At the r2SCAN level, Hf on Si's site next to P on Si's site in α-quartz SiO2 (P3221) (charge +1, atom: O with 1 P at 1.51 Å and 1 Hf at 2.00 Å, 1.5 Å from the defect) shows a ground-state q_Bader(O) of -1.45 e and an O Bader charge variation ΔQ with respect to the perfect lattice of 0.17 e.